Task: estimate the r²SCAN result for AlAs in F-43m (in shear on (110) along [001], other stresses relaxed).
Answer: length of the most stretched Al–As bond at 17.5% shear strain 2.576 Å, length of the most stretched Al–As bond at 21% shear strain 2.612 Å, length of the most stretched Al–As bond at 24.5% shear strain 2.654 Å, length of the most stretched Al–As bond at 28% shear strain 2.701 Å, length of the most stretched Al–As bond at 28.9% shear strain 2.706 Å and length of the most stretched Al–As bond at 29.8% shear strain 2.711 Å